Calculated properties

DFT-r2SCAN run on amorphous InGaZnO4 of low density (4.75 g/cm³), O atom (bonded to 2 In and 2 Zn; 3.98 Å from the defect) at two interstitial H from a split H2 (charge 0; as one H on metal and a hydroxyl; the metals nearest to either H are In at 1.7 Å, Zn at 2.4 Å, Zn at 2.4 Å, In at 2.8 Å and Zn at 3.4 Å) (remark: such values missed their lab check; a learned potential made the glass; the structure isn't a minimum in HSE06) finished: nuclear quadrupole coupling constant C_Q of ¹⁷O = -1.57 MHz, electric field gradient asymmetry parameter = 0.69
LAK on r2SCAN geometries run on amorphous In-Ga-Zn oxide (In:Ga:Zn = 2:3:1), O atom (bonded to 1 In, 1 Ga and 1 Zn at 1.86 to 2.06 Å), defect-free, quenched sample 5 (remark: such values missed their lab check; a learned potential made the glass) finished: nuclear quadrupole coupling constant C_Q of ¹⁷O = 4.29 MHz